DFT results

With rev-vdW-DF2, we obtain for RhH(CO)4 adsorbed on Rh(111) precovered with 6.0 NH per nm² (1.01 nm² cell) (remark: a bond is so stretched that an adsorbate may be little more than its pieces; the layer rearranges into a higher form than its reference, and a lower one may exist; an adsorbed state may be short-lived; it may split as it lands) a nearest-neighbour distance from adsorbate Rh to surface Rh of 2.71 Å, a d(C_ads–Rh_surf), shortest of 1.99 Å, a d(H_ads–Rh_surf), shortest of 1.78 Å, a longest Rh-C bond length in the adsorbate of 2.08 Å and a longest C-O bond length in the adsorbate of 1.19 Å.